Simulation summary

DFT (r2SCAN) predicts that Bi4F15 [R-3c] has a modulus of elasticity in shear of 23.4 GPa, a Young's modulus of elasticity of 61.4 GPa, a Poisson's coefficient ν of 0.31, a density ρ of 6.26 g/cm3, a modulus of hydrostatic compression of 52.5 GPa and a universal anisotropic index of 2.4. r2SCAN+rVV10 predicts that NiP2Se6 [C2] has a closest P–P contact distance of 2.17 Å, a shortest P–Se distance of 2.20 Å and a shortest Ni–Se distance of 2.42 Å. DFT (r2SCAN) gives CuSrNaF6 [P312] a conduction-band effective mass parallel to the ab plane of 40 m_0. r2SCAN+rVV10 predicts that MnTeSe4 [C2/m] has a ρλ along the worst axis of 73.7 ×10⁻¹⁶ Ω m² and a current spin polarization of 84 %. DFT (r2SCAN) predicts that TaSc2B6 [P6/mmm] has an absolute value of eQV_zz/h at the tantalum nucleus of 1207 MHz, a highest zero-field quadrupole resonance frequency of the Ta nuclei of 259 MHz, an electric field gradient Vzz at B of 0.33 ×10²¹ V/m², an EFG asymmetry parameter η at the B site of 0.87, an absolute value of eQV_zz/h at the boron nucleus of 0.326 MHz and a highest zero-field quadrupole resonance frequency of the B nuclei of 0.183 MHz. r2SCAN+rVV10 predicts that C14H16FN5O3 [P-1] has an electron band mass of 4.00 m_0. DFT (r2SCAN) predicts that La4Ce3YN8 [R-3m] has an average volume per atom of 17.1 Å³/atom. DFT (r2SCAN) predicts that ordered Mg0.5Zn0.5Pt2Ga [R-3m] has a n(Ga 4p) per atom summed over filled states of 2.6 and an EF-referenced center of mass of the occupied Ga 4p partial DOS of -4.62 eV. r2SCAN+rVV10 gives BaAuCmSe3 [Cmcm] an energy above the convex hull of 0.0 meV per atom, a cohesive energy per atom of 4.75 eV per atom, a density ρ of 8.39 g/cm3, a total magnetic moment of 0.00 μB per formula unit and a SOC-corrected formation energy of -1.685 eV per atom. r2SCAN+U+rVV10 shifted to the HSE06 gap gives MnAg2RbCl8 [P-1] a refractive index n (λ → ∞) of 2.22, an electronic dielectric constant of 4.91, an index of refraction n for 589 nm light of 1.88, a long-wavelength refractive-index anisotropy of 0.568, a birefringence at 589 nm of 0.852 and a direct absorption edge (α = 1 μm⁻¹) of 1.41 eV. DFT (r2SCAN) predicts that NpNa4O5 [I4/m] has a Pugh ratio (K/G) of 1.42, a longitudinal elastic wave velocity (vl) of 4.55 km s⁻¹, a transverse elastic wave velocity vt of 2.74 km s⁻¹, an average acoustic velocity of 3.03 km s⁻¹, a Debye temperature of 385 K and a minimum lattice thermal conductivity of 1.0 W m⁻¹ K⁻¹. GW (G0W0 from r2SCAN) gives In4Se3S [P63mc] a theoretical band-gap energy of 1.52 eV. hybrid DFT (HSE06) predicts that C17H17NO4Zn [C2] has a theoretical band-gap energy of 5.15 eV. DFT (r2SCAN) predicts that AlCrZr [Imma] has a ⟨μ_spin(Cr)⟩ within atomic spheres of 3.05 Bohr magnetons. DFT (r2SCAN) gives Na3Pa2TaN6 [C2/m] an electron band mass of 1.20 m_0. DFT (r2SCAN) gives Sn2In5Mg5 [C2/m] a mean Bader atomic volume of magnesium of 8.5 Å3, a mean Bader atomic volume of indium of 32.4 Å3 and a mean Bader atomic volume of tin of 39.8 Å3. DFT (r2SCAN) gives ZnCo [Pmma] an ε2 at 3 eV excluding the intraband (Drude) term of 13 and an ε2 at 5 eV excluding the intraband (Drude) term of 9.8. DFT (r2SCAN) gives Rh2ZrSi [Cmcm] an electric field gradient Vzz at Rh of 6.91 ×10²¹ V/m², an EFG asymmetry parameter η at the Rh site of 0.39, an electric field gradient Vzz at Zr of 3.80 ×10²¹ V/m², an EFG asymmetry parameter η at the Zr site of 0.80, an absolute value of eQV_zz/h at the zirconium nucleus of 16.2 MHz and a highest zero-field quadrupole resonance frequency of the Zr nuclei of 4.42 MHz. DFT (r2SCAN) predicts that MnNbTi [I4mm] has a K0 of 179 GPa. DFT (r2SCAN) gives La9B3C6Br5 [Pmmn] an EF-referenced center of mass of the occupied C 2p partial DOS of -3.49 eV, a n(Br 4p) per atom summed over filled states of 5.3 and an EF-referenced center of mass of the occupied Br 4p partial DOS of -5.92 eV. r2SCAN+rVV10 gives (NH4)2CuCl4·2H2O [P4_2/mnm] an average volume per atom of 10.3 Å³/atom. DFT (r2SCAN) predicts that BaRh4Sn6 [I-42m] has a plasma energy ħω_p of 2.73 eV, an RMS Fermi velocity of 4.57 ×10⁵ m/s, a bulk resistivity × electron mean free path of 33.1 ×10⁻¹⁶ Ω m², a ħω_p,min of 1.75 eV, an ωp,max of 3.11 eV and a product of resistivity and electron mean free path along the most favourable axis of 26.7 ×10⁻¹⁶ Ω m². DFT (r2SCAN) gives Ga4La9 [I4/m] a bandwidth of hyperbolic dispersion of 0.00 eV and an absorptive part ε2 of the interband dielectric function averaged from 800 to 2500 nm of 42. DFT (r2SCAN) predicts that Rh3TiHf2 [Immm] has an ε2 at 3 eV excluding the intraband (Drude) term of 17 and an ε2 at 5 eV excluding the intraband (Drude) term of 12.